DFT results

We ran self-consistent phonons (a learned potential corrected by r2SCAN+rVV10, on DFT's structure as the potential relaxed it when warm) on Mg₄CdSe₅ [#156] and found that its dynamical stabilization temperature (SCPH, r2SCAN-corrected potential) is 0.0 K, its anharmonicity score at 300 K for classical nuclei from SCPH with an r²SCAN-corrected ML potential is 0.23, its static-limit frequency of the lowest-lying mode that doubles the unit cell, from SCPH at 300 K with a machine-learned potential corrected to the r2SCAN level is 36 cm^-1, its static-limit frequency of the softest q = 0 optical phonon at 300 K from SCPH with a machine-learned force field corrected to r²SCAN is 18 cm^-1, its static ω of the lowest optical phonon at Γ (if polar, T = 300 K, SCPH, r²SCAN-corrected ML potential) is 18 cm^-1 and its static ω_min in the supercell (SCPH, r2SCAN-corrected ML potential, T = 300 K) is 18 cm^-1.